First-principles data

Crystal & Symmetry & Theory & Remark & Result \\
\hline
Mg3MoP4 & Pmn21 & DFT-r2SCAN & doubtful & hole mass (harmonic mean over directions) 0.749 m_e \\
YHfB$_4$ & Pmmm & DFT-HSE06 & - & energy of formation -0.8 eV per atom \\
Li$_{12}$Sb$_3$As & Pm$\bar{3}$m & PET-OMat-S+D3(BJ) (machine-learned potential) & - & shear modulus (Hill average) 31.90 GPa; Young's modulus (Hill average) 74.99 GPa; highest zone-centre vibration of the computed cell 443.5 cm⁻¹; energy of mixing from Li3Sb and Li3As in the Fm-3m structure 8.565 meV/atom; Poisson's ratio (Hill average) 0.176; longitudinal speed of sound in a polycrystal 4.779 km/s \\
Sr$_3$Na$_3$AsSb$_2$ & P$\bar{6}$2m & DFT-r2SCAN & - & lowest optical phonon at the zone centre (negative if imaginary) 85.05 cm⁻¹; mean electronic relative permittivity 7.698; long-wavelength refractive index (mean over directions) 2.775 \\